DFT results

- NbOCl2 (niobium oxide dichloride) [C2, #5]: DFT-HSE06 calculated VBM–CBM gap 1.87 eV
- ZnSO4 (zinc sulfate) [I-4, #82]: DFT-HSE06 calculated VBM–CBM gap 6.66 eV
- RbNdMo2O8 [Pbcn]: DFT-r2SCAN (remark: 4f levels left out) calculated VBM–CBM gap 4.07 eV
- MgO [Fm-3m]: DFT-HSE06 calculated VBM–CBM gap 6.54 eV [lab value: band gap = 8.0 eV (probably optical gap)]
- KCdF3 [Pnma]: DFT-HSE06 calculated VBM–CBM gap 6.14 eV
- NbReO6 [P2_1/m, #11]: DD-r2SCANH with spin-orbit coupling calculated VBM–CBM gap 2.53 eV
- LiZnSnSbO6 [R3, #146]: DD-r2SCANH with spin-orbit coupling calculated VBM–CBM gap 4.62 eV
- LiInHf2S6 [I41/amd]: DFT-HSE06 calculated VBM–CBM gap 2.26 eV